DFT results

r2SCAN predicts that a neutral hafnium vacancy defect in Hf2CSi (P63/mmc, No. 194) (relative to the pure elements, supercell of 32 atoms) (remark: doubtful: it includes the strain energy of another functional's geometry) has a ΔE_f of 4.88 eV.
HSE06 gives a neutral germanium vacancy defect (site 2 of 6) in Ge11Si (P1, No. 1) (36-atom simulation cell, Ge-rich chemical potentials) (remark: doubtful: it includes the strain energy of another functional's geometry) a ΔE_f of 3.62 eV.
r2SCAN+rVV10 predicts that a neutral O vacancy (3-fold site) in LaCrP2O8 (P-3) (36-atom cell, from the pure elements) has a ΔE_f of 4.69 eV.
HSE06 gives a neutral palladium vacancy defect (site 1 of 5) in Pd12In3Sb (P4/mmm, No. 123) (relative to the pure elements, supercell of 32 atoms) (remark: doubtful: it includes the strain energy of another functional's geometry) a ΔE_f of 1.35 eV.
GAM predicts that a neutral indium-on-gallium antisite defect (site 3 of 3) in In3Ga3AsSb5 (P3m1, No. 156) (relative to the pure elements, supercell of 36 atoms) has a ΔE_f of -0.03 eV.
r2SCAN+D3(BJ) gives a neutral I vacancy in Ca2PbI6 (P-31m) (27-atom cell, from the pure elements) a ΔE_f of 3.44 eV.
HSE06 predicts that a neutral zinc-on-platinum antisite defect in Pt2CuZn (P4/mmm, No. 123) (relative to the pure elements, supercell of 32 atoms) (remark: doubtful: it includes the strain energy of another functional's geometry) has a ΔE_f of -0.21 eV.
r2SCAN+D4 gives a neutral S vacancy (site 3 of 3) in Zn2SSe (P1) (36-atom cell, from the pure elements) (remark: doubtful: it includes the strain energy of another functional's geometry) a ΔE_f of 4.31 eV.
r2SCAN predicts that a neutral strontium vacancy defect in Sr3MgY3S8 (R-3m, No. 166) (relative to the pure elements, supercell of 30 atoms) has a ΔE_f of 2.40 eV.
HSE06 gives a neutral Ir vacancy in Y2VIr3 (R-3m) (24-atom cell, from the pure elements) (remark: doubtful: it includes the strain energy of another functional's geometry) a ΔE_f of 3.61 eV.
HSE06 gives a neutral niobium vacancy defect (site 2 of 5) in Nb14WZn (P4/mmm, No. 123) (relative to the pure elements, supercell of 32 atoms) (remark: doubtful: it includes the strain energy of another functional's geometry) a ΔE_f of 2.71 eV.
MACE-MPA-0 (machine-learned potential) predicts that a neutral Y interstitial in Y3Sb (P1) (32-atom cell, Y-rich) has a ΔE_f of 2.25 eV.
r2SCAN predicts that a neutral Ru-on-Ge antisite in YRu2GeC (Cmcm) (30-atom cell, from the pure elements) has a ΔE_f of 1.33 eV.
HSE06 predicts that a neutral tin vacancy defect in PbSnSeTe (P2/m, No. 10) (relative to the pure elements, supercell of 32 atoms) (remark: doubtful: it includes the strain energy of another functional's geometry) has a ΔE_f of 1.02 eV.
r2SCAN+D3(BJ)-ATM predicts that a neutral Ca interstitial in Ca2Ag4Al5 (Fmmm) (33-atom cell, from the pure elements) has a ΔE_f of 0.60 eV.
vdW-DF3-opt1 predicts that neutral helium at an interstitial site in Ta13Mo3 (Amm2, No. 38) (32-atom simulation cell, Ta-rich chemical potentials) (remark: doubtful: it includes the strain energy of another functional's geometry) has a ΔE_f of 3.36 eV.
LDA gives a neutral phosphorus-on-ruthenium antisite defect (11-fold site) in YRu6P4 (P-6m2, No. 187) (relative to the pure elements, supercell of 33 atoms) (remark: doubtful: it includes the strain energy of another functional's geometry) a ΔE_f of 1.43 eV.
PBEsol gives a neutral palladium-on-antimony antisite defect in Pd3Sb2S2 (I213, No. 199) (relative to the pure elements, supercell of 28 atoms) (remark: doubtful: this method may have relaxed the cell to another structure than the given one) a ΔE_f of 1.06 eV.
HSE06 gives a neutral carbon vacancy defect in Ge5Si2C (Cmm2, No. 35) (relative to the pure elements, supercell of 32 atoms) (remark: doubtful: it includes the strain energy of another functional's geometry) a ΔE_f of -0.35 eV.
PET-OMat-S+D3(BJ) (machine-learned potential) predicts that a neutral carbon vacancy defect (site 4 of 8) in TiSi7C8 (Cm, No. 8) (relative to the pure elements, supercell of 32 atoms) has a ΔE_f of 3.13 eV.
PBEsol gives neutral hydrogen at an interstitial site in Pd2Ni (I4/mmm, No. 139) (27-atom simulation cell, Pd-rich chemical potentials) a ΔE_f of -0.13 eV.
HSE06 gives a neutral boron vacancy defect in KB2TaO6 (Pmn21, No. 31) (relative to the pure elements, supercell of 40 atoms) (remark: doubtful: it includes the strain energy of another functional's geometry) a ΔE_f of 9.46 eV.
LDA gives a neutral sulfur-on-selenium antisite defect (site 2 of 5) in a sheet of Hf2TaSSe5 (relative to the pure elements, supercell of 27 atoms) (remark: doubtful: it includes the strain energy of another functional's geometry) a ΔE_f of -0.50 eV.
r2SCAN predicts that a neutral Ge vacancy (site 7 of 7) in Sn7Ge7Si2 (P3m1) (48-atom cell, from the pure elements) (remark: doubtful) has a ΔE_f of 1.69 eV.